Simulation summary

Compound, Symmetry, System, Method, Remark, ¹⁰¹Ru nuclear quadrupole coupling constant e²qQ/h [MHz], Asymmetry parameter η
rutile O2Sn, P42/mnm, "Ru-for-Sn substitution, charge +1, spin 3/2, about D2h symmetry, nucleus: Ru with 6 O at 1.95 to 1.98 Å, part of the defect and with the most spin", HSE06, not checked against measurements, 49.3, 0.35